Simulation summary

r2SCAN run on a-InGaZnO4 obtained at a quenching rate of 270 K ps⁻¹, O atom (neighbours In at 2.07 Å (which has 6 O), In at 2.07 Å (4 O), In at 2.17 Å (6 O); 3.09 Å from the defect) at an O vacancy (charge +1; the missing O was bonded to 1 In, 1 Ga and 2 Zn; nearest metals Ga at 1.9 Å, In at 2.2 Å, Zn at 2.4 Å, Zn at 2.6 Å and Ga at 3.4 Å) (remark: not checked against measurements; a learned potential made the glass; this form is never the stable one in HSE06) finished: isotropic ¹⁷O hyperfine coupling = -36.0 MHz, principal ¹⁷O hyperfine value (smallest in size) = -26.8 MHz, principal ¹⁷O hyperfine value (middle in size) = -27.5 MHz, principal ¹⁷O hyperfine value (largest in size) = -53.8 MHz
r2SCAN run on amorphous InGaZnO_x (In/Ga/Zn molar ratio 1/3/6), O atom (neighbours Ga at 1.87 Å (which has 4 O), Ga at 1.97 Å (5 O), Ga at 2.01 Å (5 O); 3.34 Å from the defect) at an O vacancy (charge +1; the missing O was bonded to 1 In, 1 Ga and 2 Zn; nearest metals Zn at 1.8 Å, Zn at 1.9 Å, Ga at 2.3 Å, In at 2.5 Å and Zn at 2.8 Å) (remark: not checked against measurements; a learned potential made the glass; this form is never the stable one in HSE06) finished: isotropic ¹⁷O hyperfine coupling = -43.3 MHz, principal ¹⁷O hyperfine value (smallest in size) = -36.0 MHz, principal ¹⁷O hyperfine value (middle in size) = -36.1 MHz, principal ¹⁷O hyperfine value (largest in size) = -57.8 MHz
LAK on r2SCAN geometries run on a-Ga2O3, O atom (neighbours Ga at 1.83 Å (which has 3 O), Ga at 1.85 Å (4 O), Ga at 1.85 Å (4 O); 3.69 Å from the defect) at an O vacancy holding one H (charge 0; as H on metal; the missing O was bonded to 3 Ga; nearest metals Ga at 1.7 Å, Ga at 1.8 Å, Ga at 2.4 Å, Ga at 3.0 Å and Ga at 3.2 Å) (remark: not checked against measurements; a learned potential made the glass; this form is never the stable one in HSE06) finished: isotropic ¹⁷O hyperfine coupling = -55.6 MHz, principal ¹⁷O hyperfine value (smallest in size) = -40.0 MHz, principal ¹⁷O hyperfine value (middle in size) = -40.2 MHz, principal ¹⁷O hyperfine value (largest in size) = -86.4 MHz
LAK on r2SCAN geometries run on amorphous In-Ga oxide (In:Ga = 1:5), O atom (neighbours Ga at 1.85 Å (which has 3 O), Ga at 1.93 Å (4 O), Ga at 2.04 Å (5 O); 2.67 Å from the defect) at an O vacancy (charge +1; the missing O was bonded to 3 Ga; nearest metals Ga at 1.7 Å, Ga at 1.8 Å, Ga at 2.3 Å, Ga at 2.7 Å and Ga at 3.4 Å) (remark: not checked against measurements; a learned potential made the glass; the structure isn't a minimum in HSE06; this form is never the stable one in HSE06) finished: isotropic ¹⁷O hyperfine coupling = -64.9 MHz, principal ¹⁷O hyperfine value (smallest in size) = -48.5 MHz, principal ¹⁷O hyperfine value (middle in size) = -49.2 MHz, principal ¹⁷O hyperfine value (largest in size) = -97.1 MHz